Compound	Functional	HSE06 integrated intensity of the strongest infrared band [km/mol per formula unit]	HSE06 total integrated infrared absorption intensity per unit volume [km/mol per Å³]	Strongest IR line intensity normalized to the sum of all IR intensities, calculated with HSE06 [%]	Frequency of the highest optical mode at Γ calculated with the HSE06 hybrid functional, neglecting LO–TO splitting [cm-1]
cation-ordered wurtzite Zn₃WN₄	HSE	2043	84.38	25	917